Computed values

Within r²SCAN+rVV10, a surface Si atom (bonded to 4 Ni and Si, and to N of the adsorbate; level with the adsorbate-free surface's top heavy atom) beside intact adsorbed tBuNH2 on NiSi(010) (clean surface, Pnma indexing, b = shortest axis) (adsorbed at an areal density of 0.89/nm²) (remark: the thin slab distorts; the surface is metastable, as it has a lower form) is found to have a distance from Si to its nearest bonded Ni neighbour of 2.24 Å, a largest bond length d(Si–Ni) of 2.40 Å, a silicon–silicon bond length of 2.45 Å and a Si–N bond length to the adsorbate of 1.93 Å.